Simulation summary

Crystal & Space group & System & Method & Remark & Result \\
\hline
V0.267Al0.733Sb & F-43m, #216 & random mixed crystal & hybrid DFT (HSE06) & - & calculated bandgap energy 0.91 eV \\
Nb3Ru4Ta & P4/mmm, #123 & - & DFT (r2SCAN) & - & calculated SOC-corrected band gap 0.00 eV \\
Mg3NiO4 & Pm-3m & (100) surface, ending in Mg2O2 over MgNiO2, from the bulk band edges & hybrid DFT (HSE06) & - & E_vac − E_VBM 5.65 eV \\
CLiNS & Pnma, #62 & (1 1 1) slab, terminated by a half-occupied layer of N, with C beneath & DFT (r2SCAN) & - & surface energy γ 0.18 J/m^2 \\
antiperovskite Sr3PbO & Pm-3m & (110) surface, ending in half a plane of Sr over SrPbO & r²SCAN+rVV10 & - & vertical relaxation of surface strontium (negative towards the centre of the slab) -0.38 Å \\
SmBO3 & P-1 & (010) surface, ending in O over O and Sm, from the bulk band edges & hybrid DFT (HSE06) & 4f levels left out & E_vac − E_VBM 6.95 eV \\
Sb4Sc5Te & I4/m, #87 & (1 1 0) slab, ScTe-terminated, with ScSb beneath and, on the other side, ScSb-terminated, with ScSb and ScSb beneath & r²SCAN+rVV10 & - & avg. surface energy γ_s 0.97 J/m^2; azimuthally averaged mean surface stress (tensile > 0) 0.9 N/m \\
CsNaTe & P4/nmm, #129 & hydrogen at an interstitial site & r²SCAN+rVV10 with HSE06 band edges & - & zero-phonon line for electron capture in charge state 0 1.82 eV; E_rel (e⁻ capture at q = 0) 2.00 eV \\
EuPdTl2 & Cmcm, #63 & (0 0 1) slab, Tl-terminated, with EuPd beneath & DFT (r2SCAN) & - & WF 3.78 eV \\
Sr5Bi2O2 & P4/mmm & (102) surface, ending in half a plane of Sr over Sr and Sr, from the bulk band edges & hybrid DFT (HSE06) & - & electron affinity χ 1.03 eV \\
Fe2GeO5 & P-1, #2 & (0 0 1) slab, terminated by 2 O, with Fe and O beneath & r²SCAN+U & - & on-site magnetic moment μ of the outermost Fe atoms 3.79 μ_B \\
monticellite (CaMgO4Si) & - & (1 1 0) slab, SiO-terminated, with 2 O and O beneath & DFT (r2SCAN) & - & vertical relaxation of surface oxygen (negative towards the centre of the slab) -0.06 Å; vertical relaxation of surface silicon (negative towards the centre of the slab) -0.42 Å \\